Calculated properties

substitutional Y_Hf defect at the (010) 180° domain wall of Pca2_1 HfO2, with the tetragonal pattern reversed and the polar layers in register, which is locally Pbca, at +1% biaxial strain across the polar axis, charge -1, defect at (0, 0, 0) of the non-polar parent's cell, one defect per 53 Å² of wall, wall moving with oxygen crossing the cation plane; r²SCAN on r²SCAN+rVV10 geometries (remark: not checked against measurements); activation energy for motion of an equal area of pristine domain wall: 0.898 eV